Computed values

Formula & Symmetry & Method & Result \\
\hline
Al3 Ir1 Pd2 Sc3 & P$\bar{6}$2m & DFT-r2SCAN & unscreened Drude plasma energy 3.30 eV; minimum unscreened plasma energy over polarizations 2.66 eV; lowest plasmon energy 14.02 eV; −ε$_{1}$/ε$_{2}$ at 633 nm 0.13; solar-weighted absorptance of an optically thick sample 42 %; T$_{lum}$ (film thickness 10 nm) 33 % \\
ordered SnI$_{0.5}$Cl$_{1.5}$ & C2/m & r2SCAN+SOC & SOC-induced valence-band spin splitting 0.00 meV; α (VB spin splitting) 0.00 eV Å; conduction-band spin splitting 0.00 meV; SOC-induced spin-splitting parameter α (conduction band) 0.00 eV Å \\
In1 La12 Pd5 & Immm & DFT-r2SCAN & n(La 5d) per atom summed over filled states 2.1; normalized first moment of the occupied La 5d projected density of states about E$_{F}$ -1.48 eV; n(La 4f) per atom summed over filled states 0.1; normalized first moment of the occupied La 4f projected density of states about E$_{F}$ -1.66 eV; n(Pd 4d) per atom summed over filled states 9.2; normalized first moment of the occupied Pd 4d projected density of states about E$_{F}$ -3.63 eV \\
C2 Nb1 Sc2 & R$\bar{3}$m & DFT-r2SCAN & worst-axis resistivity scaling figure of merit ρ$_{0}$ × λ 55.3 ×10⁻¹⁶ Ω m² \\